DFT results

At the r2SCAN+rVV10 with HSE06 band edges level, Fm-3m BaS(100) on Fm-3m SrS(100) shows a valence offset (film less substrate) of 0.0938 eV and a conduction offset (film less substrate) of -0.257 eV.